According to r2SCAN meta-GGA, C_O-H complex near the a-Al2O3/a-InGaZnO4 interface (6.9 Å into the a-InGaZnO4 from interface 1) (remark: one site in one model; includes a wider rearrangement of the stack; an unsure charge correction; the passivant doesn't stay bonded at the defect; its depth differs with its charge; not checked against measurements) has an Eb(H) referenced to H interstitial 4.7 Å inside a-InGaZnO4, bound > 0, EF = EV of a-InGaZnO4 of -0.20 eV, a hydrogen binding energy with respect to interstitial H 4.7 Å into amorphous InGaZnO4 (positive = bound), Fermi level in the middle of the amorphous InGaZnO4 band gap of -0.20 eV and an EB, positive when bound, relative to interstitial H 4.7 Å deep in amorphous InGaZnO4, EF = E_CBM of amorphous InGaZnO4 of -0.20 eV.